First-principles data

At the transition-state theory on HSE06-D3(BJ)//r2SCAN+rVV10 level, (cyclopentadienyl)trimethoxohafnium adsorbed on a full inhibitor layer of bis(dimethylamino)dimethylsilane (bound by SiMe2(NMe2)2 + H* → SiC4H12N* + C2H7N; 2.1 per nm²), less one molecule per cell, on amorphous SiO2 film surface with an areal OH density of 4.1/nm² (1.45 nm² supercell) (remark: not checked against measurements; one patch of a glass that a learned potential made; the reference layer relaxed to a lower form; the slab has a lower form; with estimated vibrations) shows a Arrhenius activation energy of molecular desorption (250 °C) of 0.84 eV, a log10 of the rate constant of molecular desorption in s⁻¹ (150 °C) of 8.3, a log10 of the rate constant of molecular desorption in s⁻¹ (250 °C) of 10.2 and a log10 of the rate constant of molecular desorption in s⁻¹ (350 °C) of 11.5.